Calculated properties

harmonic transition-state theory on optB88-vdW//rev-vdW-DF2 gives the H-transfer step from adsorbed SiH(CH3)3 to the W(110) surface, SiH(CH3)3* → Si(CH3)3* + H* (remark: the same calculation in rev-vdW-DF2 missed its lab check on barriers; it probably has a faster way to split; no saddle was found on the path; a reactant or product has no intact minimum) a log₁₀(k_−1/s⁻¹), reverse step, per site with θ = 1 for each reacting adsorbate, T = 300 °C of 7.4. CCSD(T)//ωB97X-D3(BJ) predicts that the gas-phase electron-impact dissociative ionization MoClBr3 + e⁻ → Cl⁺ + MoBr3 + 2e⁻ (remark: not checked against measurements; some of this molecule's thresholds have a large triples correction) has a thermodynamic threshold energy at 0 K of 16.30 eV. transition-state theory on rev-vdW-DF2//r²SCAN+rVV10 (no better than guessing on published processes) gives the initial uptake of trimethylindium after the inhibitor (dimethylamino)trimethylsilane (100 Pa; a full layer wherever it stays) on Mo(110) (clean) vs. a-SiO2 (4.1 OH nm⁻²) (p_precursor = 10 Pa) (remark: this method missed its lab check on sticking probabilities; first steps on ideal surfaces, not a film's selectivity; one patch of a glass that a learned potential made; the slab has a lower form; this approach missed its lab check on selectivity; uptake on Mo(110) is rough; uptake on SiO2 may be too high) an orders of magnitude by which uptake on Mo(110) is faster than on SiO2 at 150 °C of 7.6 and an orders of magnitude by which uptake on Mo(110) is faster than on SiO2 at 250 °C of 6.4. binary-encounter-Bethe (BEB) theory on Hartree-Fock orbitals with an ωB97M-V threshold predicts that gaseous NBr (name: nitrogen monobromide) (remark: not checked against measurements; its ionization threshold is unsure) has an electron collisional ionisation rate coefficient in a Maxwellian plasma with kT_e = 2 eV of 1.2e-16 m³/s, an electron collisional ionisation rate coefficient in a Maxwellian plasma with kT_e = 3 eV of 1e-15 m³/s, an electron collisional ionisation rate coefficient in a Maxwellian plasma with kT_e = 5 eV of 7.1e-15 m³/s and an electron collisional ionisation rate coefficient in a Maxwellian plasma with kT_e = 10 eV of 3.7e-14 m³/s. transition-state theory on optB88-vdW//r²SCAN+rVV10 predicts that the reaction Mo(NtBu)2(NMe2)2 → Mo(NtBu)2(NMe2)* + NMe2* (Mo(NtBu)2(NMe2)2 = bis(tert-butylimido)bis(dimethylamido)molybdenum) at a full inhibitor layer of acetylacetone (enol) (bound by Hacac → C5H7O2* + ½ H2; 3.4 per nm²), less one molecule per cell, on bare TiN(100) (1.78 nm² cell, gas at 10 Pa) (remark: not checked against measurements; a product has no bond to the surface, and might desorb; an unconfirmed saddle; with estimated vibrations) has a log10(k_rev/s⁻¹) at 250 °C of -4.6. LC-ωPBE-D3(BJ)/SMD//B3LYP-D4 predicts that the aqueous cleavage of the Si-O bond of Si(OSiH3)2(OH)-OSiH3 (a cluster model of SiO2) by water (helped by acetic acid) (3 further explicit waters, etchant at 1 mol/L, an alternative to the lowest path found, associative path) (remark: this method missed its lab check) has a Gibbs free energy barrier at 25 °C (largest rise from the reactants or any preceding minimum) of 85.3 kJ/mol. DFT-HSE06 predicts that C on Si's site next to a vacancy of Si in zinc-blende SiGe (F-43m) (an ordered alloy, net spin 0 μB at charge 0 and 1 μB at charge -1) (remark: the same atoms are lower as another defect; the spin is unsure) has an offset ΔQ of the potential energy curve minima for charge states 0 and -1 of 4.83 amu^½ Å and a maximum atomic displacement between charge states 0 and -1 of 0.23 Å. rev-vdW-DF2 gives the transition state for P diffusion into Al-terminated Al3Ta(110) (1.4 P atoms/nm², between its most stable site on the surface and that 2.15 to 5 Å deep) (remark: the saddle leads to a state with a displaced host atom) a maximal displacement magnitude among host atoms of 1.55 Å and an elastic energy of the host crystal of 4.34 eV. PBE0-D3(BJ)/SMD//B3LYP-D4 predicts that the cleavage of the Ge–Ge bond in the Ge cluster model Ge(GeH3)2F-GeH3 by aqueous HF2⁻ (3 added explicit waters, c(etchant) = 1 mol/L, along the associative path) (remark: this method missed its lab check; ωB97M-V's barriers for Ge and SiGe are far above those from measured etch rates) has a Gibbs free energy barrier at 25 °C (largest rise from the reactants or any preceding minimum) of 136.4 kJ/mol and a log10 of the reaction rate per bond in 1/s from the Eyring equation at 25 °C with 1 M etchant of -11.1. rev-vdW-DF2 predicts that CH3Cl adsorbed on Al/Rh-terminated RhAl(110) has a smallest bond length between Cl of the adsorbate and Rh of the surface of 2.57 Å, a maximum C–H bond distance in the adsorbate of 1.10 Å and a r(C–Cl) within the adsorbate of 1.81 Å. RPBE//rev-vdW-DF2 gives SiH3Br* → SiH2Br* + H* on the Si-terminated TaSi2(10-12) surface (remark: not checked against measurements) an energy of reaction with all species adsorbed separately of -0.72 eV. LAK on r²SCAN geometries gives an In atom (neighbours O at 2.05, 2.15, 2.20 and 2.20 Å; H at 1.80 Å; nearest metal In at 3.28 Å; 1.8 Å from the defect) at interstitial H (charge -1; as H on metal; nearest metals In at 1.8 Å, Ga at 2.4 Å, In at 2.6 Å, In at 3.2 Å and Zn at 3.4 Å) in amorphous In-Ga-Zn-O (In:Ga:Zn = 2:1:1) (remark: such values missed their lab check, which had only other elements; a learned potential made the glass; usually not the lowest form at this charge; includes a lasting rearrangement of the glass) a C_Q (e²qQ/h) of ¹¹⁵In of -230 MHz and a η_Q of 0.27. HSE06-D3(BJ)//r²SCAN+rVV10 predicts that the reaction N-H* + SiMe3(NMe2) → N-SiMe3* + HNMe2 (first ligand exchange) on NH2-functionalized α-cristobalite SiO2(101) with 4.9 groups/nm² (in-plane supercell area 1.63 nm²) (remark: r2SCAN+rVV10 missed its lab check on barriers; the surface is metastable, as it has a lower form) has a ΔE‡ (from the adsorbed state) of 1.33 eV, an E_TS relative to separated reactants of 0.64 eV, an E_b,rev referenced to the adsorbed products of 1.59 eV and an overall kinetic barrier for reaction and desorption (largest cumulative climb between any state and a later one) of 1.33 eV. r²SCAN+rVV10 predicts that monoclinic ZrO2, space group P21/c, doped with calcium (3.12% of cation sites) and containing 1.56% compensating oxygen vacancies (+1% biaxial strain relative to the polar phase's (111) plane, lowest-energy orientation for this phase, one Zr31CaO63 SQS cell) has an average Born effective charge of Ca of 2.61 e, an average Born effective charge of Zr of 5.29 e and an average Born effective charge of O of -2.64 e. harmonic transition-state theory on r²SCAN+rVV10//rev-vdW-DF2 gives the reaction N2* → 2 N* on Cu(111) (remark: the same calculation in rev-vdW-DF2 missed its lab check on barriers) a log10 of the rate constant of the forward reaction in s⁻¹ at 200 °C of -28.8, a log10 of the rate constant of the forward reaction in s⁻¹ at 300 °C of -22.2, a log10 of the rate constant of the forward reaction in s⁻¹ at 400 °C of -17.5, a log₁₀(k_−1/s⁻¹), reverse step, per site with θ = 1 for each reacting adsorbate, T = 300 °C of 1.8 and a log10 of the reactive sticking probability at 300 °C of -34.4. r²SCAN+rVV10 predicts that an orthorhombic (Pca2_1) Hf0.5Zr0.5O2(111) ferroelectric capacitor with Ru(0001) electrodes at zero bias (6 cation planes thick, ordered alloy, hcp Ru strained to fit the film, abrupt single-domain model, polarization counted from cubic fluorite, with 1 O removed for each outermost cation at its top interface, polarized away from the top interface, at the interface that the polarization points toward) (remark: not checked against measurements) has an area-normalised count of contacts from film oxygen to electrode ruthenium of 6.6 per nm², a minimum d(O–Ru) across the interface (film O, electrode Ru) of 2.04 Å, an interatomic distance averaged over O(film)···Ru(electrode) contacts of 2.09 Å, an area-normalised count of contacts from film zirconium to electrode ruthenium of 17.7 per nm², a minimum d(Zr–Ru) across the interface (film Zr, electrode Ru) of 2.94 Å and an interatomic distance averaged over Zr(film)···Ru(electrode) contacts of 3.39 Å.